First-principles data

Task: estimate the DFT-HSE06 result for CsRb2BiF6 (R3).
Answer: lowest optical-branch frequency at the BZ center (negative for an imaginary mode) 56.97 1/cm

Task: estimate the GFN1-xTB (tight binding) result for WSe3 (Pm-3m, no. 221) (+1.6% (001) biaxial strain).
Answer: mean atomic volume 30 Å³/atom

Task: estimate the DFT-HSE06 result for LaMgZn2 (Amm2, no. 38).
Answer: mean atomic volume 24 Å³/atom

Task: estimate the DFT-PBEsol result for KGeSb (P63mc, no. 186).
Answer: bulk modulus B 29 GPa

Q: What does DFT-HSE06 give for ScMg2 (Cmcm, no. 63) (remark: without LO-TO splitting)?
A: The highest-frequency Γ mode without LO–TO splitting is 260 1/cm.

Q: What does r2SCAN+D3(BJ) give for Sr2TeCl2 (P-3m1)?
A: The unit cell dimension a is 4.779 Å, the unit-cell parameter c is 7.996 Å, the crystallographic density Dx is 3.924 g/cm^3, the nearest-neighbor distance averaged over all atoms is 3.039 Å and the average distance between Cl and its 3 nearest neighbours is 2.959 Å.

Task: estimate the MACE-MPA-0+D3(BJ) (machine-learned potential) result for HfSeH2 (R-3m) (-3% biaxial strain in the (0001) plane, other dimensions held).
Answer: lowest optical-branch frequency at the BZ center (negative for an imaginary mode) 49.94 1/cm

Q: What does BLYP give for SrAl2 (I41/amd, no. 141) (at the lattice parameters of SrZn2)?
A: The DOS near EF (about ±0.2 eV) is 0.697 states/eV per atom.